Computed values

first intermediate along the aqueous OH⁻-mediated breaking of the Si-Si bond in Si(OH)<sub>3</sub>-SiH(SiH<sub>3</sub>)<sub>2</sub> (model cluster for silicon), 3 further explicit waters, etchant at 1 mol/L, associative path; at this point: adduct by ωB97M-V/SMD//B3LYP-D4 → Wiberg index of the scissile Si–Si bond to the leaving group 0.80, intrinsic atomic orbital (IAO) charge on the Si center 1.58 e, IAO charge on the leaving Si -0.13 e
second transition state in the aqueous cleavage of the Si-Si bond of SiH(NH2)2-SiH3 (a cluster model of silicon-rich nitride) by F⁻, 3 further explicit waters, etchant at 1 mol/L, associative path; at this point: Si-Si breaks by ωB97M-V/SMD//B3LYP-D4 → Wiberg index of the scissile Si–Si bond to the leaving group 0.24, intrinsic atomic orbital (IAO) charge on the Si center 1.56 e, IAO charge on the leaving Si -0.25 e